Within r²SCAN, Pb3SnS2Se2 (space group No. 65) (at a pressure of 2 GPa) is found to have a volume per atom of 26.6 A^3/atom.

MgIn2SnAs4 (space group No. 121) (at a pressure of 1 GPa) was studied in HSE, where its unit cell dimension a equals 6.066 Å, its unit cell dimension c equals 12.00 Å, its D_calc equals 5.058 g/cc, its average distance from each atom to its closest neighbor equals 2.609 Å, its smallest first-neighbour distance of tin equals 2.604 Å and its largest Sn–ligand distance in the first coordination shell equals 2.604 Å.

Within PET-OMat-S (machine-learned potential), MgGa2Se4 (space group No. 121) is found to have a lowest optical-branch frequency at the BZ center (negative for an imaginary mode) of 81.15 cm^-1, an isotropic average of the lattice thermal conductivity tensor at room temperature of 8.575 W/m·K, a lattice contribution to the thermal conductivity normal to the c axis at room temperature of 10.16 W/m·K, a lattice thermal conductivity in the c direction at room temperature of 5.405 W/m·K and a lattice thermal conductivity (κ_xx + κ_yy + κ_zz)/3 at room temperature with one isotope per element of 8.877 W/m·K.

PbCd2ZnSe4 (space group Pm) (+2.4% biaxial strain in the (001) plane, other dimensions held) was studied in GGA-PBEsol, where its strain-induced change in total energy equals 7.498 meV/atom and its ⟨σ_∥⟩ (tension positive) equals 1.738 GPa.